Relaxed structures from a DFT study of these cases:
- Ti in place of one Zr atom 1.1 Å below the Si-terminated ZrSi2(021) surface; axes c < a < b
- Ti in place of one Zr atom 4.3 Å below the Si-terminated ZrSi2(021) surface; axes c < a < b
- Ti in place of one Zr atom 4.6 Å below the Si-terminated ZrSi2(021) surface; axes c < a < b

They can include metastable forms, forms that only their symmetry keeps from distorting, and reference structures, such as a clean host or a free molecule. Many lattices were held, and may come from another functional. Learned potentials proposed many of the starting structures, and made any amorphous part.

A slab (32 Si, 1 Ti and 15 Zr atoms), relaxed in rev-vdW-DF2 with the first 16 atoms held:
48
Lattice="8.4584 0 0 -1.6152 7.2137 0 0 0 25.7" pbc="T T F"
Si 7.926 1.775 5.5
Si 7.119 5.381 5.5
Si 4.59 1.028 5.852
Si 3.782 4.634 5.852
Zr 1.922 0.43 6.544
Zr 1.115 4.037 6.544
Zr 6.049 3.248 6.8
Zr 5.241 6.855 6.8
Si 3.381 2.651 7.493
Si 2.574 6.258 7.493
Si 0.045 1.904 7.844
Si -0.763 5.511 7.844
Si 6.331 1.417 8.789
Si 5.524 5.024 8.789
Si 2.995 0.67 9.141
Si 2.187 4.277 9.141
Zr 0.324 0.072 9.841
Zr -0.484 3.68 9.841
Zr 4.459 2.893 10.145
Zr 3.653 6.5 10.143
Si 1.798 2.298 10.791
Si 0.991 5.905 10.797
Si 6.899 1.546 11.135
Si 6.092 5.154 11.134
Si 4.768 1.065 12.141
Si 3.96 4.68 12.142
Si 1.395 0.311 12.45
Si 0.586 3.922 12.45
Zr 6.383 3.326 13.119
Zr 5.578 6.933 13.118
Zr 2.873 2.54 13.398
Zr 2.063 6.146 13.418
Si 0.205 1.943 14.087
Si -0.606 5.547 14.086
Si 5.383 1.206 14.513
Si 4.578 4.821 14.516
Si 3.176 0.744 15.398
Si 2.39 4.294 15.4
Si 7.456 3.548 15.807
Si 6.628 7.185 15.806
Ti 1.257 2.175 16.499
Zr 4.723 2.952 16.462
Zr 3.888 6.562 16.487
Zr 0.48 5.791 16.661
Si 7.224 1.611 17.319
Si 6.328 5.206 17.308
Si 3.323 0.85 17.722
Si 2.554 4.259 17.722

A slab (32 Si, 1 Ti and 15 Zr atoms), relaxed in rev-vdW-DF2 with the first 16 atoms held:
48
Lattice="8.4584 0 0 -1.6152 7.2137 0 0 0 25.7" pbc="T T F"
Si 7.926 1.775 5.5
Si 7.119 5.381 5.5
Si 4.59 1.028 5.852
Si 3.782 4.634 5.852
Zr 1.922 0.43 6.544
Zr 1.115 4.037 6.544
Zr 6.049 3.248 6.8
Zr 5.241 6.855 6.8
Si 3.381 2.651 7.493
Si 2.574 6.258 7.493
Si 0.045 1.904 7.844
Si -0.763 5.511 7.844
Si 6.331 1.417 8.789
Si 5.524 5.024 8.789
Si 2.995 0.67 9.141
Si 2.187 4.277 9.141
Zr 0.325 0.076 9.847
Zr -0.479 3.677 9.847
Zr 4.459 2.894 10.13
Zr 3.644 6.499 10.153
Si 1.813 2.302 10.824
Si 0.987 5.905 10.789
Si 6.872 1.543 11.127
Si 6.072 5.147 11.129
Si 4.701 1.102 12.134
Si 3.92 4.622 12.135
Si 1.408 0.344 12.457
Si 0.621 3.901 12.457
Zr 6.394 3.326 13.095
Zr 5.568 6.937 13.098
Ti 2.844 2.536 13.376
Zr 2.062 6.148 13.386
Si 0.236 1.95 14.059
Si -0.612 5.551 14.055
Si 5.37 1.229 14.469
Si 4.572 4.797 14.468
Si 3.172 0.766 15.316
Si 2.386 4.276 15.316
Si 7.407 3.555 15.8
Si 6.592 7.164 15.79
Zr 4.694 2.954 16.428
Zr 3.878 6.557 16.399
Zr 1.257 2.178 16.638
Zr 0.473 5.792 16.596
Si 7.109 1.584 17.303
Si 6.315 5.206 17.299
Si 3.414 0.769 17.666
Si 2.608 4.379 17.666

A slab (32 Si, 1 Ti and 15 Zr atoms), relaxed in rev-vdW-DF2 with the first 16 atoms held:
48
Lattice="8.4584 0 0 -1.6152 7.2137 0 0 0 25.7" pbc="T T F"
Si 7.926 1.775 5.5
Si 7.119 5.381 5.5
Si 4.59 1.028 5.852
Si 3.782 4.634 5.852
Zr 1.922 0.43 6.544
Zr 1.115 4.037 6.544
Zr 6.049 3.248 6.8
Zr 5.241 6.855 6.8
Si 3.381 2.651 7.493
Si 2.574 6.258 7.493
Si 0.045 1.904 7.844
Si -0.763 5.511 7.844
Si 6.331 1.417 8.789
Si 5.524 5.024 8.789
Si 2.995 0.67 9.141
Si 2.187 4.277 9.141
Zr 0.313 0.071 9.843
Zr -0.482 3.679 9.824
Zr 4.461 2.894 10.139
Zr 3.656 6.502 10.151
Si 1.791 2.296 10.779
Si 0.988 5.906 10.78
Si 6.906 1.589 11.155
Si 6.118 5.118 11.156
Si 4.78 1.099 12.141
Si 3.988 4.658 12.143
Si 1.385 0.311 12.438
Si 0.54 3.912 12.437
Ti 6.398 3.33 13.081
Zr 5.569 6.932 13.091
Zr 2.854 2.543 13.383
Zr 2.064 6.144 13.379
Si 0.151 1.963 14.033
Si -0.635 5.512 14.03
Si 5.437 1.277 14.474
Si 4.665 4.782 14.481
Si 3.237 0.732 15.359
Si 2.444 4.334 15.365
Si 7.396 3.552 15.736
Si 6.603 7.166 15.776
Zr 3.908 6.566 16.401
Zr 4.701 2.949 16.461
Zr 1.272 2.185 16.587
Zr 0.465 5.781 16.58
Si 7.127 1.604 17.281
Si 6.326 5.188 17.278
Si 3.412 0.756 17.696
Si 2.604 4.385 17.701
